the reaction CH3I* → CH3* + I* on Rh(111) / RPBE//rev-vdW-DF2 / ETS − EIS, with the adsorbed reactant as initial state 0.56 eV / apparent activation barrier, referenced to the gas-phase reactant 0.24 eV
C2H2(a) → CHC(a) + H(a) on the Ir(111) facet / RPBE//rev-vdW-DF2 / ETS − EIS, with the adsorbed reactant as initial state 1.41 eV / apparent activation barrier, referenced to the gas-phase reactant -0.90 eV
reaction Al(acac)(CH3)2* → Al(CH3)2* + acac* on Ru(10-15), acac: acetylacetonate / optB88-vdW//rev-vdW-DF2 (remark: the same calculation in rev-vdW-DF2 missed its lab check; only an estimate, as no saddle converged; further bonds break past the saddle) / ETS − EIS, with the adsorbed reactant as initial state 0.15 eV / apparent activation barrier, referenced to the gas-phase reactant -2.55 eV
SiH4(a) → SiH3(a) + H(a) on Si-terminated t-MoSi2(112) predosed to a coverage of 7.3 O atoms/nm², slab area 1.24 × 10⁻¹⁴ cm² per cell / optB88-vdW//rev-vdW-DF2 (remark: the same calculation in rev-vdW-DF2 missed its lab check on clean surfaces' barriers; the surface itself rearranges; the layer rearranges into a lower form than its reference; the layer has a lower arrangement that the search missed; counts from the reactant's rearranged layer; may include a further rebuilding of the surface) / ETS − EIS, with the adsorbed reactant as initial state 0.69 eV / reverse reaction barrier with respect to separately adsorbed products 1.83 eV
MoO(acac)* dissociation to Mo(acac)* + O* on the (110) surface of molybdenum, acac: acetylacetonate / optB88-vdW//rev-vdW-DF2 (remark: the same calculation in rev-vdW-DF2 missed its lab check; the barrier may be far too high, as the path may not begin at the reactant's lowest pose) / ETS − EIS, with the adsorbed reactant as initial state 1.04 eV
SiF* → F* + Si* on Ni/Si-terminated NiSi(111) / RPBE//rev-vdW-DF2 (remark: the surface itself rearranges; only an estimate, as no saddle converged) / ETS − EIS, with the adsorbed reactant as initial state 1.00 eV
Al(C2H5)3F(ads) → Al(C2H5)3(ads) + F(ads) on Al-terminated γ-TiAl(110) / optB88-vdW//rev-vdW-DF2 (remark: the same calculation in rev-vdW-DF2 missed its lab check; the surface itself rearranges; DFT didn't follow the whole path) / ETS − EIS, with the adsorbed reactant as initial state 0.92 eV
reaction Al(dmap)(CH3)* → Al(dmap)* + CH3* on Al/Ni-terminated NiAl(110), dmap: 1-dimethylamino-2-propoxide / r2SCAN+rVV10//rev-vdW-DF2 (remark: the same calculation in rev-vdW-DF2 missed its lab check) / ETS − EIS, with the adsorbed reactant as initial state 1.21 eV
CH3NCH(a) → CH2NCH(a) + H(a) on the Si-terminated (111) face of CoSi2 / rev-vdW-DF2 (remark: this method missed its lab check) / ETS − EIS, with the adsorbed reactant as initial state 1.34 eV
the reaction MoH2* → MoH* + H* on Si-terminated Mo3Si(110) / RPBE//rev-vdW-DF2 (remark: the top lies below the separated reactants or products) / ETS − EIS, with the adsorbed reactant as initial state 0.23 eV
MoOBr3* → MoBr3* + O* on the Mo/N-terminated β-Mo2N(001) surface / RPBE//rev-vdW-DF2 (remark: a much lower path may exist; a reactant or product has no intact minimum) / ETS − EIS, with the adsorbed reactant as initial state 1.65 eV
the reaction CH3CCHCCH* → CH2CCHCCH* + H* on Al/Co-terminated CoAl(110) / r2SCAN+rVV10//rev-vdW-DF2 (remark: the same calculation in rev-vdW-DF2 missed its lab check; the slab's lower magnetic state isn't used) / ETS − EIS, with the adsorbed reactant as initial state 0.74 eV
the reaction NO* → N* + O* on Si-terminated PtSi(011) (axes b < a < c) / RPBE//rev-vdW-DF2 / ETS − EIS, with the adsorbed reactant as initial state 0.47 eV
the reaction CH3CNCH3* → CH3CNCH2* + H* on Al/Rh-terminated RhAl(110) / rev-vdW-DF2 (remark: this method missed its lab check) / ETS − EIS, with the adsorbed reactant as initial state 1.30 eV
Al(CH3CH(CH2)CH3)(acac)* → Al(CH3CH(CH2)CH3)* + acac* on Al/Ir-terminated IrAl(110), acac: acetylacetonate / r2SCAN+rVV10//rev-vdW-DF2 (remark: the same calculation in rev-vdW-DF2 missed its lab check; the saddle has no imaginary mode on a rigid slab; the surface itself rearranges) / ETS − EIS, with the adsorbed reactant as initial state 1.58 eV
dissociation of SiHOC(CH3)(CHC(CH3)(O))* into SiOC(CH3)(CHC(CH3)(O))* and H* on Si-terminated IrSi(011) (lattice parameters b < a < c) / rev-vdW-DF2 (remark: this method missed its lab check) / ETS − EIS, with the adsorbed reactant as initial state 0.80 eV
SiH2Cl(a) → SiH2(a) + Cl(a) on the Si-terminated (10-12) face of NbSi2 / RPBE//rev-vdW-DF2 / ETS − EIS, with the adsorbed reactant as initial state 0.29 eV
dissociation of adsorbed Sc(C2H5)Br2 into adsorbed Sc(C2H4)Br2 and H on the Al/Sc-terminated Al3Sc(111) surface / RPBE//rev-vdW-DF2 (remark: the barrier may be too low, as DFT didn't follow the whole path) / ETS − EIS, with the adsorbed reactant as initial state 0.80 eV
surface reaction CHCHCHCC(a) → CHCHCH(a) + C2(a) over Ni-terminated Ni2Si(100) (δ phase, axes b < a < c) / rev-vdW-DF2 (remark: this method missed its lab check) / ETS − EIS, with the adsorbed reactant as initial state 1.33 eV